- Gd2Zn2In (P4/mbm), on the lattice of Gd2Cu2In: DFT (r2SCAN) density of states within about 0.2 eV of the Fermi level 0.534 states/eV per atom, spin polarisation near the Fermi level 0.45 %, largest spin moment on one atom 7.294 μB
- intermetallic Mg5Sc3 (I4/mmm): hybrid DFT (HSE06) density of states within about 0.2 eV of the Fermi level 0.669 states/eV per atom
- intermetallic Ir7Sn (Fm-3m), with the lattice vectors of Pt7Sn: LAK density of states within about 0.2 eV of the Fermi level 0.780 states/eV per atom
- intermetallic Co2Pt (Cmcm), uniaxial [100] strain of -1.2%: DFT (LDA) density of states within about 0.2 eV of the Fermi level 0.788 states/eV per atom, spin polarisation near the Fermi level -55.17 %, largest spin moment on one atom 1.717 μB, magnetocrystalline anisotropy (positive for an easy axis) 0.440 meV/atom, magnetocrystalline anisotropy per volume (positive for an easy axis) 6.007 MJ/m³, orbital moment of the most magnetic element 0.045 μB
- Nb2CO2 (R-3m): BEEF-vdW density of states within about 0.2 eV of the Fermi level 0.200 states/eV per atom
- Ta3Nb2C5 (tantalum niobium carbide) (Immm), biaxially strained by +0.75% in the (010) plane: optB88-vdW density of states within about 0.2 eV of the Fermi level 0.344 states/eV per atom
- Ca4Ga3Ge (calcium gallium germanide) (Pmm2): DFT-PBEsol density of states within about 0.2 eV of the Fermi level 0.602 states/eV per atom
- intermetallic Fe3SnCd2 (P4/mmm), with the lattice vectors of Fe3GaCd2: hybrid DFT (HSE06) density of states within about 0.2 eV of the Fermi level 0.287 states/eV per atom, spin polarisation near the Fermi level -36.68 %, largest spin moment on one atom 3.201 μB